* Ag$_3$AuI$_4$ in P$\bar{4}$2m, tetragonal: r2SCAN+D4, averaged at 300 K average effective mass of holes 0.74 m₀
* Cd4AsSe2Cl in Pmn21: r2SCAN, averaged at 300 K average effective mass of holes 1.52 m₀
* ScI$_3$ in P6$_3$/mmc, hexagonal: r2SCAN+rVV10, averaged at 300 K average effective mass of holes 0.96 m₀
* Pb2La2O7 in Fd-3m: r2SCAN, averaged at 300 K average effective mass of holes 2.12 m₀